compound & symmetry & method & crystallographic density Dx [g/cc] & ΔE vs. competing phases [meV per atom] & cohesive energy [eV atom⁻¹] & total DOS at the Fermi energy [per eV per atom] \\
\hline
Mg2Pd5Cu & Pbam & DFT-r2SCAN & 9.06 & 14 & 3.94 & 0.45 \\
Zr4Ti3 & P63/m & DFT-r2SCAN & 5.79 & 49 & 5.21 & 0.97 \\